compound	case	theory	remark	result
gas-phase dissociation SiPh → Si + Ph	-	r2SCAN-D4//ωB97X-D3(BJ)	not checked against measurements	BDE(0 K) 3.38 eV
the aqueous cleavage of the Si-H bond of Si(GeH3)2(OH)-H (a cluster model of SiGe) by F⁻	3 further explicit waters, etchant at 1 mol/L, associative path	ωB97M-V/SMD//B3LYP-D4	this method missed its lab check; no saddle was found, so a constrained structure stands in for it	G(TS2) − G(separated reactants) for the Si–H bond-breaking step at 25 °C 88.0 kJ/mol